Compound	Space group	Case	Functional	Theoretical widest gap near the Fermi level [eV]	Theoretical gap between filled and empty levels [eV]	Net spin moment of the cell [μB]	Largest spin moment on one atom [μB]
ordered Ba0.5Sr0.5Al2O4	Imm2, No. 44	neutral H at an interstitial site, 28-atom host supercell	RS-DDH	4.780	2.120	1	0.111